At the r²SCAN+rVV10 level, SnKRbI₆ (I-4) shows a magnetic moment of 0.0 μB/atom.
At the r²SCAN+rVV10 level, Hg3BeTe2Cl4 (P3m1) shows a magnetic moment of 0.0 μB/atom.
At the r²SCAN+rVV10 level, PtCu₂Cl₄F₂ (C2/m) shows a bulk modulus K of 21 GPa.
At the HSE06 hybrid DFT level, Ti₂CaO₅ (Pmmn) shows a calculated E_gap of 4.8 eV.
At the GGA-PBE level, Ti3Al (P63/mmc) shows a magnetic moment of 0.0 μB/atom.
According to r²SCAN+U, PbMn2O6 (P-31m) has a magnetic moment of 0.7 μB/atom.
According to r2SCAN meta-GGA, Sr3LaP3 (R3c) has a mean atomic volume of 28 Å^3/atom.
At the r²SCAN+rVV10 level, Ni₂K₂Cs₄O₇ (P-1) shows a D_calc of 4.57 g/cc, an E_hull (compound itself excluded from the hull) of 37 meV atom⁻¹ and a cohesive energy Ec of 3.63 eV atom⁻¹.
According to r²SCAN+rVV10, Pb₄AuNa₃ (P-42m) has a magnetic moment of 0.0 μB/atom.
According to HSE06+D3, CsLa2Br4Cl (C2/m) has an E_form of -2.1 eV atom⁻¹.
According to HSE06 hybrid DFT, CaHfN2 (P63/mmc) has a calculated E_gap of 1.7 eV.
According to r2SCAN meta-GGA, RbScC₂O₆ (R-3) has a modulus of rigidity of 24 GPa and a Young's modulus E of 61 GPa.
At the GGA-PBE level, Mn₃NiMgO₈ (Cm) shows an E_form of -1.7 eV atom⁻¹.
At the r2SCAN meta-GGA level, CuRu₂Mn₆ (I4/mmm) shows a mean atomic volume of 14 Å^3/atom.
According to HSEsol, Cs2ThBr6 (Fm-3m) has a mean atomic volume of 39 Å^3/atom.
At the r²SCAN+D4 level, POCl₃ (Pnma) shows a calculated E_gap of 5.1 eV.